According to PBEsol on r2SCAN geometries, tantalum on the molybdenum sublattice at the γ_us configuration for (112) slip by 1/2[11-1] in Mo [Im-3m] (remark: not checked against measurements) has a segregation energy at the site closest to the fault plane (negative = bound) of 0.104 eV and an E_seg at the most stable site near the fault, negative for binding of 0.063 eV.

At the harmonic transition-state theory on r2SCAN+rVV10//rev-vdW-DF2 level, the surface reaction CH2NH_ads → CHNH_ads + H_ads on IrAl(110), Al/Ir termination (remark: the same calculation in rev-vdW-DF2 missed its lab check on barriers) shows a 200 °C forward rate constant, log10(k/s⁻¹) of 9.6, a 300 °C forward rate constant, log10(k/s⁻¹) of 10.2, a 400 °C forward rate constant, log10(k/s⁻¹) of 10.7, a log10 of the reverse rate constant in s⁻¹ at 300 °C, per site at unit coverages of 4.6 and a reactive sticking coefficient at 300 °C (log10) of 0.0.

At the LAK on r2SCAN geometries level, an O atom (bonded to 3 In and 1 Zn; 3.89 Å from the defect) at an O vacancy holding one H (charge -1; as H on metal; the missing O was bonded to 1 In and 3 Zn; nearest metals Zn at 1.6 Å, Zn at 1.8 Å, In at 2.0 Å, Zn at 2.2 Å and Zn at 3.1 Å) in amorphous indium gallium zinc oxide with an atomic ratio of In:Ga:Zn = 5:1:6 (remark: such values missed their lab check; a learned potential made the glass; it may ionize in a larger cell; metals trap two of the electrons, and in HSE06 such forms are almost never as stable as charge +1) shows a ¹⁷O quadrupolar coupling constant C_Q of -1.66 MHz.

According to rev-vdW-DF2, TiCpCl adsorbed on N/Ti-terminated TiN(100) has a q_ads (Bader) of -0.03 e, a work function change upon adsorption at one adsorbate per 1.07 nm² of 0.32 eV and a highest harmonic vibrational frequency of the adsorbate of 3153 cm⁻¹.

At the a mean-field microkinetic model on RPBE//rev-vdW-DF2 (worse than guessing on published processes) level, thermal ALD of RuSi on Ru/Si-terminated CsCl-type RuSi(110) from Ru(dmbd)(CO)3, then SiH3CH3 (doses: 10 Pa for 2 s then 100 Pa for 10 s, with 5 s purges, dmbd: 2,3-dimethylbutadiene) (remark: this model missed its lab check; growth from the precursor alone may be false; the model has no sink for the precursor's carbon, so any that stays limits growth; no growth of RuSi; that may be false, as this functional puts deposition too far uphill) shows a net number of Ru atoms deposited per unit area per cycle at 400 °C of 0.00 atoms/nm² and a net number of Si atoms deposited per unit area per cycle at 400 °C of 0.00 atoms/nm².

At the CCSD(T)//ωB97X-D3(BJ) level, the reaction SiOClBr(g) → SiClBr(g) + O(g) (remark: not checked against measurements) shows a bond cleavage energy at 0 K of 5.46 eV.

According to DFT-PBEsol, rhodium vacancy diffusion in Rh [Fm-3m] (path: a nearest-neighbour hop) (remark: this method missed its lab check) has a volume of migration, defined as +∂E_m/∂p of 2.8 Å3, a strain derivative of the migration barrier for biaxial strain in the (111) plane (tensile positive), minimum over orientations of -89 meV/%, a strain derivative of the migration barrier for biaxial strain in the (111) plane (tensile positive), maximum over orientations of -64 meV/%, a (∂E_m/∂ε)_min over orientations, uniaxial stress along [100], tension positive of -137 meV/% and a largest (most positive) strain coefficient of the migration energy among orientations, under uniaxial tension along [100] of 38 meV/%.

According to transition-state theory on rev-vdW-DF2//r2SCAN+rVV10, the reaction SiH2Cl2(g) → SiHCl2* + H* (dissociative adsorption) at the two atoms of one dimer (bare Ge and bare Ge) on otherwise hydrogen-covered germanium (001)-(2×1) surface (A = 2.56 nm² per surface cell) (remark: r2SCAN+rVV10 missed its lab check on barriers) has a log10 r (r in s⁻¹ per free site), from the gas phase at 1 Torr and 300 °C of -1.1, a log10 r (r in s⁻¹ per free site), from the gas phase at 1 Torr and 400 °C of -0.7, a log10 r (r in s⁻¹ per free site), from the gas phase at 1 Torr and 500 °C of -0.4, a log10[k(300 °C)/s⁻¹], starting from the adsorbed state of 6.6, a log10[k(400 °C)/s⁻¹], starting from the adsorbed state of 7.3 and a log10[k(500 °C)/s⁻¹], starting from the adsorbed state of 7.9.

At the rev-vdW-DF2 level, CHOH adsorbed on RhAl(110) exposing both Al and Rh atoms shows a minimum adsorbate–surface C–Rh distance of 1.95 angstrom, a carbon–hydrogen bond length in the adsorbate of 1.10 angstrom, a carbon–oxygen bond length in the adsorbate of 1.32 angstrom and an oxygen–hydrogen bond length in the adsorbate of 1.00 angstrom.

At the transition-state theory on rev-vdW-DF2//r2SCAN+rVV10 level, tricarbonyl(trimethylenemethane)ruthenium adsorbed on a full inhibitor layer of CF3COOH (bound by CF3COOH → C2O2F3* + ½ H2; 6.3 per nm²) on Ru(0001) (clean surface) (surface cell area 1.57 nm², p = 10 Pa) (remark: not checked against measurements; with estimated vibrations) shows a log10(equilibrium coverage) of the molecularly adsorbed species at 250 °C, as a fraction of sites and with reactions neglected of -11.9.

According to DFT-r2SCAN, interstitial Ir in beta-Si3N4 [P63/m] (net spin 0 μB at charge +3 and 1 μB at charge +2) (remark: such values missed their lab check) has a relaxation energy in charge state +3, from the equilibrium geometry of charge state +2 of 1.04 eV, a Huang–Rhys factor on the q = +3 potential energy surface, starting from the q = +2 structure of 17, an effective phonon energy ħΩ in charge state +3, along the +3/+2 configuration coordinate of 53 meV, a relaxation energy in charge state +2, from the equilibrium geometry of charge state +3 of 1.05 eV, a Huang–Rhys factor on the q = +2 potential energy surface, starting from the q = +3 structure of 20 and an effective phonon energy ħΩ in charge state +2, along the +3/+2 configuration coordinate of 46 meV.

At the r2SCAN+rVV10 level, tetragonal (P4mm) BaTiO3(001) sandwiched between short-circuited Rh(001) electrodes (17 cation planes thick, ending in BaO, fcc Rh strained to fit the film, abrupt single-domain model, planes counted from the interface that the polarization points away from) (remark: not checked against measurements) shows a layer-projected DOS at the Fermi energy, cation layer 13 of 2.4e-06 per eV per cation, a layer-projected DOS at the Fermi energy, cation layer 14 of 0.00060 per eV per cation, a layer-projected DOS at the Fermi energy, cation layer 15 of 0.00014 per eV per cation, a layer-projected DOS at the Fermi energy, cation layer 16 of 0.011 per eV per cation and a layer-projected DOS at the Fermi energy, cation layer 17 of 0.016 per eV per cation.

According to DFT-r2SCAN, the 12 O atoms (those within 4 Å of the defect) at interstitial H (charge -1; as H on metal; nearest metals Zn at 1.7 Å, Ga at 1.7 Å, Zn at 3.1 Å, Ga at 3.2 Å and Zn at 3.2 Å) in amorphous oxide of Ga and Zn in the atomic ratio 5:1 (remark: not checked against measurements; a learned potential made the glass; usually not the lowest form at this charge; includes a lasting rearrangement of the glass; without the cell's charged background, about 0.2 eV higher per unit of positive charge) has an initial-state ⟨E_B(defect) − E_B(no defect)⟩ for the O 1s level of the same atoms of -0.19 eV.

At the DFT-PBEsol level, interstitial C in monoclinic HfO2 [P21/c] (in the lowest form on its migration path) (remark: a rival form or path lies close; not checked against measurements) shows a lowest of the three principal elastic dipole components, charge +4, Fermi level pinned to the VBM (positive = lattice dilation) of 10.8 eV, an intermediate principal double-force moment of the defect (elastic dipole, positive = expansive), charge +4, Fermi level at the top of the valence band of 13.8 eV and a largest eigenvalue of the defect force-dipole tensor at charge +4, with the Fermi level at the valence band edge (positive when the defect expands the lattice) of 22.5 eV.

At the harmonic transition-state theory on r2SCAN+rVV10//rev-vdW-DF2 level, the surface reaction Si3H8_ads + Cl_ads → SiH3SiH2SiH2_ads + HCl_ads on Si-terminated TaSi2(10-12) (remark: the same calculation in rev-vdW-DF2 missed its lab check on barriers; only an estimate, as no saddle converged) shows a log10 of the forward rate coefficient in s⁻¹ per surface site at 200 °C, for unit coverages of the reactants of 8.0, a log10 of the forward rate coefficient in s⁻¹ per surface site at 300 °C, for unit coverages of the reactants of 8.6, a log10 of the forward rate coefficient in s⁻¹ per surface site at 400 °C, for unit coverages of the reactants of 9.1 and a log10 of the reverse rate constant in s⁻¹ at 300 °C, per site at unit coverages of 12.4.

According to DFT-r2SCAN, the aluminum nitride AlN [P63mc] (hexagonal wurtzite, one-dimensional strain perpendicular to (11-20), lateral cell dimensions kept constant) has a ΔV/V_0 at 1.2% tensile strain of 1.2 %, a ΔV/V_0 at 3% tensile strain of 3.0 %, a ΔV/V_0 at 6% tensile strain of 6.0 %, a ΔV/V_0 at 9% tensile strain of 9.0 %, a ΔV/V_0 at 12% tensile strain of 12.0 % and a ΔV/V_0 at 15% tensile strain of 15.0 %.

At the r2SCAN+rVV10 level, Ce-doped t-ZrO2 (P42/nmc, 6.25% Ce on cation sites) (0% biaxial strain relative to the polar phase's (111) plane, lowest-energy orientation for this phase, one Zr30Ce2O64 SQS cell) (remark: this method missed its lab check) shows a mean static dielectric constant at fixed strain of 48.0, a static κ normal to the film at fixed strain, fourfold axis about 55° off the film normal of 48.3, a smallest principal component of the clamped static dielectric tensor of 19.4, a middle eigenvalue of the static dielectric tensor at fixed strain of 60.4 and a highest principal component of the static clamped-strain permittivity of 64.1.

At the PBE0-D3(BJ)/SMD//B3LYP-D4 with 12 explicit outer waters level, the aqueous half-reaction [MoO2F4]²⁻ + H⁺ + e⁻ ⇌ [MoOF4(OH)]²⁻ (remark: the method's mean absolute error on like measurements is 0.19 V) shows an E°_red (vs. SHE) of 0.26 V.

At the ωB97X-D3(BJ) level, the gas-phase insertion pathway from MoOF4 + SiF2 to MoO(SiF3)F3 shows a Mo–F interatomic distance for the bond that reacts in the first reactant of 1.84 angstrom, a Mo–F Mayer bond order in the first reactant (reacting bond) of 0.90 and a Mo partial charge in the first reactant (Hirshfeld scheme) of 1.13 e.

At the ωB97X-D3(BJ) level, gaseous SiMeBr2⁻ (singlet, anion of: dibromo(methyl)silicon) shows a vibrational zero-point energy of 1.050 eV, a smallest harmonic wavenumber of 94 cm⁻¹ and a highest normal-mode frequency (harmonic) of 3130 cm⁻¹.

According to LAK on r2SCAN geometries, an O atom (bonded to 2 In and 1 Ga; 3.05 Å from the defect) at interstitial H (charge +1; as a hydroxyl; nearest metals Zn at 2.3 Å, Ga at 2.4 Å, Zn at 2.8 Å, In at 3.0 Å and Ga at 3.1 Å) in glassy InGaZnO4 (remark: such values missed their lab check; a learned potential made the glass; the structure isn't a minimum in HSE06; includes a lasting rearrangement of the glass) has a ¹⁷O quadrupolar coupling constant C_Q of 4.79 MHz.

At the harmonic transition-state theory on optB88-vdW//rev-vdW-DF2 level, Mo(NH)F3* + H* → Mo(NH)F2* + HF* on the Mo/N-terminated β-Mo2N(001) surface (remark: the same calculation in rev-vdW-DF2 missed its lab check on barriers) shows a log10 of the forward rate coefficient in s⁻¹ per surface site at 200 °C, for unit coverages of the reactants of -11.0, a log10 of the forward rate coefficient in s⁻¹ per surface site at 300 °C, for unit coverages of the reactants of -6.6, a log10 of the forward rate coefficient in s⁻¹ per surface site at 400 °C, for unit coverages of the reactants of -3.5 and a log10 of the reverse rate constant in s⁻¹ at 300 °C, per site at unit coverages of 9.4.

At the transition-state theory on ωB97M-V//r2SCAN+rVV10 with a CCSD(T) cluster correction level, the etch step (*Si)GeH(OH)2 + H2O(g) → *SiH + GeH(OH)3(g) (H2O breaking the last Ge-Si back bond) on Si(111) terminated with one H per outermost Si atom (surface area of 1.15 nm² per cell) (remark: r2SCAN+rVV10 missed its lab check on barriers) shows a log10 r (r in s⁻¹ per free site) from the gas phase at 1 Torr, 25 °C of -25.6, a log10 r (r in s⁻¹ per free site) from the gas phase at 1 Torr, 250 °C of -13.8, a log10 r (r in s⁻¹ per free site) from the gas phase at 1 Torr, 600 °C of -7.4, a log10 of the kinetic constant in s⁻¹ for the adsorbed molecule passing over the barrier at 25 °C of -20.2, a log10 of the kinetic constant in s⁻¹ for the adsorbed molecule passing over the barrier at 250 °C of -6.3 and a log10 of the kinetic constant in s⁻¹ for the adsorbed molecule passing over the barrier at 600 °C of 1.1.

At the DFT (LDA) level, Y/Ta co-substituted Pca2₁ Hf0.5Zr0.5O2 (Y on 6.25% of cation sites, Ta on 6.25% of cation sites) ((001) thin film under -2% biaxial strain, one quasirandom Hf14Zr14Y2Ta2O64 supercell) (remark: not checked against measurements) shows a lattice parameter a of 5.098 angstrom, a cell length b of 4.907 angstrom and a cell length c of 5.099 angstrom.

At the r2SCAN + Landauer transport level, the Ta-terminated rock-salt TaN(111) / hcp Ru(0001) junction (layers listed bottom to top, 3:4 commensurate supercell, up to 0.2% strain, close-packed directions misaligned by 30° between successive crystals) (remark: this method missed its lab check on sharp joins of pure metals; an idealized interface) shows a specific resistance of 0.909 fΩ m², an average electron backscattering probability at the interface for incidence from the lower TaN of 60.5 %, an average reflection probability R for electrons incident from the upper Ru side of 60.2 % and a G/A (Landauer) of 0.6635 ×10¹⁵ S/m².

According to DFT-r2SCAN, a regular Si-Si bond site with sulfur added near the interface between SiO2 and a (001)-oriented Si substrate (model 2) (d_int = 1.9 Å (in Si, from interface #1)) (remark: one site in one model; the passivant doesn't stay bonded at the defect; the defect moves or rebonds away from this site; not checked against measurements) has an E_b(S) at constant q = 0 (vs. free S atom, E_b > 0 means bound) of 3.44 eV, an E_bind (isolated S atom reference, E_F = E_VBM(Si), > 0 if bound) of 3.44 eV, an energy gained on binding a free sulfur atom when the Fermi level lies at silicon mid-gap of 3.44 eV and a binding energy E_b with respect to a free S atom (E_F at the Si CBM, E_b > 0 if bound) of 3.44 eV.

According to DFT-r2SCAN, interstitial Ir in organosilicate glass (SiCOH) with a CH3/Si ratio of 2/3 (charge state 0, averaged over cells) (remark: the glass is a bond-switching model) has a Bader charge of Ir at the start of migration of -0.42 e, a M_tot at the migration IS of 1 Bohr magnetons, a distance between Ir and the closest neighboring atom in the initial configuration for migration of 1.79 angstrom and a strain energy of the glass in the initial state of migration of 7.45 eV.

According to ωB97X-D3(BJ), the reactant complex (RC) for TaCl5 + HN(CH3)2 → Ta(N(CH3)2)Cl4 + HCl (protolysis, gas phase) (S = 0) has a relative entropy at 298 K and 1 bar (vs. separated reactants) of -176.7 J/(mol K) and a q_Hirshfeld (first reactant fragment) of -0.23 e.

According to DFT-r2SCAN, a suspended (100)-oriented film, 0.71 nm in thickness, of cobalt silicide CoSi2 [Fm-3m] (5 atomic planes, Si termination on each side, ordered N adsorption on the top surface at 7.1 atoms nm⁻²) (remark: this method missed its lab check on elements' work functions) has a mean work function φ (upper and lower surfaces) of 4.85 eV.

According to RPBE//rev-vdW-DF2, CH3CH2OH(a) → CH3CH2O(a) + H(a) on the Ir(111) surface with a preadsorbed fluorine density of 11.6 atoms/nm² (in-plane cell area 1.03 nm²) (remark: any barrier to entering the layer is left out) has an energy of the activated complex relative to the reactant in the gas phase of 0.61 eV.

At the r2SCAN+rVV10 level, oxygen-deficient ferroelectric o-phase HfO2 (Pca2_1), uncompensated, O-site vacancy fraction 3.12% ((111)-oriented film, 0% biaxial strain, Hf32O62 supercell) (remark: not checked against measurements) shows a mean static dielectric constant at fixed strain of 21.2, an out-of-plane static relative permittivity of the film, strain-clamped of 21.1, a mean optical dielectric constant of 5.08, a long-axis (a) static dielectric constant, strain-clamped of 19.1, an ε_b at fixed strain (static) of 23.0 and a static dielectric constant along the polar c axis at fixed strain of 21.5.

At the r2SCAN+rVV10 level, α-PbO2-type TiO2 with 1 Mg for Ti and 2 Ta for Ti in 16 formula units (lowest arrangement found, stress-free) (remark: this method missed its lab check; the rutile cell can't hold a distortion that may lower it; these methods wrongly put other TiO2 phases below rutile; the α-PbO2-type cell's phonons weren't tested) shows a total-energy difference (this phase minus rutile) of -23.9 meV per formula unit.